At the DFT (LDA) level, HfPt₇ (space group Fm3̄m) shows a density of states within about 0.2 eV of the Fermi energy of 0.971 states/eV per atom. According to rev-vdW-DF2, Hf₄N₄Nb (space group I4/m) has a density of states within about 0.2 eV of the Fermi energy of 0.338 states/eV per atom. At the DFT (PBEsol) level, Nb₃OsZr (space group R3m) shows a density of states within about 0.2 eV of the Fermi energy of 0.858 states/eV per atom. According to DFT (PBEsol), ordered Si₂.₅Sn₁.₅C (space group Cm) (uniaxial ε_[010] = +2%, ε⊥ = 0) has a density of states within about 0.2 eV of the Fermi energy of 0.199 states/eV per atom. According to DFT (PBEsol), AgAu₃In₃Pd₂ (space group P6̄2m) (P = 2.5 GPa) (remark: doubtful) has a density of states within about 0.2 eV of the Fermi energy of 0.317 states/eV per atom. At the DFT (LDA) level, Ge₇Pb₃ (space group I4̄m2) shows a density of states within about 0.2 eV of the Fermi energy of 0.409 states/eV per atom. At the LAK level, Mo₂Si₂V (space group P4/mbm) (+2.4% equibiaxial strain in (001), other strain components zero) shows a density of states within about 0.2 eV of the Fermi energy of 0.706 states/eV per atom. According to DFT (r2SCAN), FeGa₅Nb (space group P4/mmm) (fixed ZrFeGa₅ cell) has a density of states within about 0.2 eV of the Fermi energy of 0.473 states/eV per atom.